r²SCAN run on Mg2Re2Te5 [R-3] finished: volume = 35.9 Å³ per atom
r²SCAN run on KBaYWO6 [P4/nmm] finished: volume = 14.5 Å³ per atom
r²SCAN run on Zr₅C₄N [R-3m] finished: volume = 12.9 Å³ per atom
r2SCAN+rVV10 run on SiO(SO₃) [I-4] finished: volume = 14.3 Å³ per atom
optB86b-vdW run on NbWO2Cl4 [Cm] finished: volume = 19.6 Å³ per atom
HSE run on Sc₃InS₆ [R3] finished: volume = 21.4 Å³ per atom
r2SCAN+U run on NdCr₁₉O₄₈ [P1] finished: volume = 14.5 Å³ per atom
r²SCAN run on PaFe4P12 [Im-3] finished: volume = 13.7 Å³ per atom
r²SCAN run on AgZnGeTe₃ [P2₁/c] finished: volume = 31.5 Å³ per atom
r2SCAN+rVV10 run on TiNbS₄ [P-3m1] finished: volume = 19.3 Å³ per atom
r²SCAN run on MnPtSi [F-43m] finished: volume = 16.5 Å³ per atom
r²SCAN run on Be₃In₂Te₄ [I-4m2] finished: volume = 25.8 Å³ per atom
revTPSS run on InRhO3 [Pnma] finished: volume = 11.1 Å³ per atom
GGA-PBEsol run on Y₂Cu₃Zn₈Ga₆ [R-3m] finished: volume = 15.2 Å³ per atom
r2SCAN+rVV10 run on PbSnGeTe3 [Cm] finished: volume = 31.4 Å³ per atom
r²SCAN run on Sr₃CaAl₂Ir₂SbAsO₆ [Pc] finished: volume = 15.5 Å³ per atom